Computed values

GGA-PBEsol gives Mg-site Ag (Ag(Mg)) (site 2 of 2) in V2Mg3O8 (space group Cmce) (1 out of 6) a total magnetic moment per cell of 1 Bohr magnetons and a maximum spin magnetic moment on a single atom of 0.423 Bohr magnetons.
r2SCAN+rVV10 predicts that a neutral Ta vacancy (site 1 of 3) in TiTa3Nb2C3 (space group P3m1) (36-atom cell) has a near-Fermi-level density of states (DOS, window half-width ≈ 0.4 eV) of 0.535 states/eV per atom.
r2SCAN+SOC predicts that Sn2HfMg (11-20) (space group R-3m) (t_film = 8.3 Å) has an E_vac − EF of 3.87 eV.
r²SCAN gives neutral interstitial Br (Br(i)) in NbCs2Br2I4 (space group I4/mmm) (36 atoms per supercell) a near-Fermi-level density of states (DOS, window half-width ≈ 0.4 eV) of 0.692 states/eV per atom.
GGA-PBEsol gives AuCuF6 (space group P21/c) a shortest interatomic distance of 1.942 Å.
SevenNet-l3i5 (machine-learned potential) predicts that Y2Ni2Cu3 (space group C2/m) has a heat of formation of -0.29 eV atom⁻¹.
HSE gives Mg-site Au (AuMg) in ordered Mg0.4Cd0.2Zn0.4O (space group I-4m2) (1 out of 10) a calculated widest band gap in the vicinity of the Fermi level of 1.017 eV, a calculated energy of the lowest unoccupied state relative to the highest occupied state of 1.016 eV, a total magnetic moment per cell of 1 Bohr magnetons and a maximum spin magnetic moment on a single atom of 0.273 Bohr magnetons.
PBE0 gives neutral interstitial Hf (Hf(i)) in WHfO5 (space group C2/m) (28 atoms per supercell) a calculated widest band gap in the vicinity of the Fermi level of 2.719 eV.
GGA-PBEsol predicts that In3YBi4O12 (space group P1) has a V/N of 14.2 Å^3/atom.
SevenNet-0 (machine-learned potential) predicts that AlCoIrMn (1 1 0) (space group F-43m) (t_film = 8.3 Å) has a γ_surf of 1.96 J/m^2.
GGA-PBEsol gives a neutral Te vacancy defect (VTe) (next to 4 Cd and 2 Mg) in ordered Mg0.5Cd0.5Te (space group C2/m) (48 atoms per supercell) a near-Fermi-level density of states (DOS, window half-width ≈ 0.4 eV) of 0.114 states/eV per atom.
r2SCAN+D3(BJ) gives a neutral Cl interstitial in Li6PO5Cl (space group F-43m) (52-atom cell, from the pure elements) an E_f of 6.71 eV.
SOGGA gives In-site Zn (ZnIn) (site 1 of 2) in Al4In2N5As (space group P3m1) (1 out of 6) a substitution energy of -0.93 eV.
optB86b-vdW gives the (100) surface of VCr2Mn (space group I4/mmm) (10.0 Å film) a near-Fermi-level density of states (DOS, window half-width ≈ 0.2 eV) of 0.993 states/eV per atom.
GGA-PBEsol predicts that V2Hf2C3N (space group C2/m) has a V/N of 10.3 Å^3/atom.
PET-MAD-S 1.6 (machine-learned potential) predicts that Hf3N (space group P6_322) has a V/N of 17.1 Å^3/atom.
SevenNet-0 (machine-learned potential) predicts that Cu3Ag2Pt (space group Pmmm) has an arithmetic mean of the Voigt and Reuss shear moduli of 20.15 GPa, a Hill-averaged Young's modulus of 57.07 GPa, a ν_VRH of 0.416, a vL (polycrystal) of 3.517 km/s, a vt (polycrystal) of 1.332 km/s and a θD^el of 183.9 K.
r²SCAN predicts that Cu8Au7V (space group I4/mmm) (middle dopant–dopant configuration) has a near-Fermi-level density of states (DOS, window half-width ≈ 0.4 eV) of 0.379 states/eV per atom, a spin polarization ratio near the Fermi energy of 15.71 % and a maximum spin magnetic moment on a single atom of 2.377 Bohr magnetons.
r2SCAN+SOC predicts that La substituting for Sr (15-fold site) in Sr3PtSn3 (space group P-1) (1 in 12) (remark: doubtful: the average over energy may be far from the value at the Fermi level itself, and can even change the other way) has a near-Fermi-level density of states (DOS, window half-width ≈ 0.4 eV) of 0.388 states/eV per atom.
LDA gives WSe6ICl6 (space group P-1) a near-Fermi-level density of states (DOS, window half-width ≈ 0.4 eV) of 0.556 states/eV per atom.
r2SCAN+D3(BJ) gives AlPd4YMg2 (11-20) (space group R-3m) (t_film = 6.8 Å) a near-Fermi-level density of states (DOS, window half-width ≈ 0.2 eV) of 0.453 states/eV per atom.
GGA-PBEsol predicts that neutral antisite Rh on the Ge sublattice (RhGe) in Rh3Mn2Ge (space group P-3m1) (36 atoms per supercell) has a near-Fermi-level density of states (DOS, window half-width ≈ 0.4 eV) of 0.665 states/eV per atom, a spin polarization ratio near the Fermi energy of 50.59 %, a total magnetic moment per cell of 50.22 Bohr magnetons and a maximum spin magnetic moment on a single atom of 3.519 Bohr magnetons.
LDA gives PoS2 (space group Fm-3m) a near-Fermi-level density of states (DOS, window half-width ≈ 0.4 eV) of 0.314 states/eV per atom.
optPBE-vdW predicts that Sn3InAu6 (1 1 0) (space group Cmc2_1) (t_film = 13.9 Å) has an E_vac − EF of 4.58 eV.